Task: estimate the r²SCAN+rVV10 result for ordered GaSe0.75S0.25 in P3m1 ((0001) in-plane biaxial strain of -4.5%, no out-of-plane cell relaxation).
Answer: orientationally averaged effective hole mass (harmonic average) 0.380 m_0

Q: What does PBEsol give for AlGa2ScO6 in R3 (-0.75% equibiaxial strain in (0001))?
A: The orientationally averaged effective hole mass (harmonic average) is 2.071 m_0, the strain energy is 1.741 meV per atom and the avg. in-plane stress (+ = tension) is -3.484 GPa.

Q: What does r2SCAN give for Si2N2O in Cmc21 (-0.8% equibiaxial strain in (001))?
A: The orientationally averaged effective hole mass (harmonic average) is 2.846 m_0, the strain energy is 1.633 meV per atom and the avg. in-plane stress (+ = tension) is -2.734 GPa.

Q: What does LDA give for ZrMg2GeO6 in R3 (remark: doubtful)?
A: The orientationally averaged effective hole mass (harmonic average) is 3.175 m_0.

Q: What does PBE give for In2AlGaO6 in Cm (-0.75% biaxial strain in the (001) plane) (remark: doubtful)?
A: The orientationally averaged effective hole mass (harmonic average) is 3.399 m_0.

Task: estimate the LDA result for Ga3AlO6 in R3.
Answer: orientationally averaged effective hole mass (harmonic average) 1.424 m_0

Q: What does WC give for LaYNb2O8 in C2?
A: The orientationally averaged effective hole mass (harmonic average) is 1.764 m_0.

Task: estimate the PBE result for ordered Sn0.5Si0.5C in P63mc.
Answer: orientationally averaged effective hole mass (harmonic average) 0.478 m_0, Hill shear modulus 114.3 GPa, Young's modulus (Voigt–Reuss–Hill average) 276.4 GPa, C11 321.4 GPa and C12 84.98 GPa

Task: estimate the r2SCAN result for SnTiSr2O6 in I4/m (remark: doubtful).
Answer: orientationally averaged effective hole mass (harmonic average) 1.718 m_0

Task: estimate the r²SCAN+rVV10 result for LaYSc2O6 in P4/mmm (remark: doubtful).
Answer: orientationally averaged effective hole mass (harmonic average) 0.734 m_0

Task: estimate the PBEsol result for ordered YIn0.5Ga0.5O3 in P-6m2 (+1% equibiaxial strain in (10-10)).
Answer: orientationally averaged effective hole mass (harmonic average) 1.193 m_0, strain energy 1.696 meV per atom and avg. in-plane stress (+ = tension) 2.225 GPa

Task: estimate the PBEsol+D3(BJ) result for GaCsBrF2 in Imm2 (remark: doubtful).
Answer: orientationally averaged effective hole mass (harmonic average) 6.088 m_0

Q: What does PBE give for SnTi2O6 in C222 (remark: doubtful)?
A: The orientationally averaged effective hole mass (harmonic average) is 2.701 m_0.

Task: estimate the PBE result for a two-dimensional (2D) nanosheet of WS2 (biaxial in-plane strain ε = +0.5%) (remark: doubtful).
Answer: orientationally averaged effective hole mass (harmonic average) 2.393 m_0

Q: What does r²SCAN+D3(BJ) give for ordered MgGe0.5Si0.5O3 in R3 (-1.2% equibiaxial strain in (0001))?
A: The orientationally averaged effective hole mass (harmonic average) is 1.849 m_0.

Q: What does LDA give for TaLi2SbO6 in R3?
A: The orientationally averaged effective hole mass (harmonic average) is 1.892 m_0, the Hill shear modulus is 107.9 GPa, the Young's modulus (Voigt–Reuss–Hill average) is 261.1 GPa, the C11 is 271.4 GPa and the C12 is 54.22 GPa.

Q: What does PBEsol give for SnSi3O8 in Immm (-3% biaxial strain in the (001) plane, other dimensions held)?
A: The orientationally averaged effective hole mass (harmonic average) is 1.360 m_0.

Task: estimate the vdW-DF result for TiSnBa2O6 in P4/mmm (at p = 8 GPa) (remark: doubtful).
Answer: orientationally averaged effective hole mass (harmonic average) 1.191 m_0

Q: What does WC give for ordered In0.5Al0.5Sb in P3m1 (-1% equibiaxial strain in (0001))?
A: The orientationally averaged effective hole mass (harmonic average) is 0.095 m_0.

Task: estimate the PBEsol+U result for a two-dimensional (2D) nanosheet of V2NiO6 (remark: doubtful).
Answer: orientationally averaged effective hole mass (harmonic average) 2.303 m_0

Q: What does PBEsol give for ZrHfO4 in I-4m2 (+3% biaxial strain in the (001) plane, other dimensions held) (remark: doubtful)?
A: The orientationally averaged effective hole mass (harmonic average) is 2.148 m_0.

Q: What does RPBE give for GeTiO3 in Pm-3m (remark: doubtful)?
A: The orientationally averaged effective hole mass (harmonic average) is 1.457 m_0.

Task: estimate the r2SCAN result for TiSiO4 in P21 (remark: doubtful).
Answer: orientationally averaged effective hole mass (harmonic average) 1.805 m_0

Experiment gives MgSe (Fm-3m) a melting point of 1560 K (rock salt).
Q: What does r2SCAN give for B1 MgSe?
A: The orientationally averaged effective hole mass (harmonic average) is 0.402 m_0 and the T_m is 1748 K.

In the lab, CdTe (F-43m) shows a hole mass of 0.66 m_e (zincblende, 77 K).
Q: What does LDA give for zinc-blende CdTe in F-43m?
A: The orientationally averaged effective hole mass (harmonic average) is 0.125 m_0.

Task: estimate the LDA result for ordered W0.5Mo0.5O3 in Amm2 ([010] axis strained uniaxially by +1.5%) (remark: doubtful).
Answer: orientationally averaged effective hole mass (harmonic average) 1.614 m_0

Task: estimate the rev-vdW-DF2 result for hexagonal BN ((0001) in-plane biaxial strain of +3%, no out-of-plane cell relaxation) (remark: doubtful).
Answer: orientationally averaged effective hole mass (harmonic average) 1.070 m_0

Task: estimate the r2SCAN result for B-Nb2O5 in C2/c (-1.6% uniaxial strain along [010]).
Answer: orientationally averaged effective hole mass (harmonic average) 3.322 m_0

Q: What does PBE+U give for CoMnV2P2 in R3m?
A: The orientationally averaged effective hole mass (harmonic average) is 0.726 m_0.

Task: estimate the mBJ result for SnZrHf2S8 in I-42m.
Answer: orientationally averaged effective hole mass (harmonic average) 0.777 m_0

Task: estimate the PBEsol result for ordered W0.75Mo0.25O3 in P4/mmm (remark: doubtful: the gap is so narrow that the bands may be inverted).
Answer: orientationally averaged effective hole mass (harmonic average) 1.736 m_0

Q: What does r2SCAN give for SnGe2SiO8 in C2/m (-1% biaxial strain in the (001) plane)?
A: The orientationally averaged effective hole mass (harmonic average) is 1.398 m_0, the strain energy is 2.833 meV per atom and the avg. in-plane stress (+ = tension) is -4.385 GPa.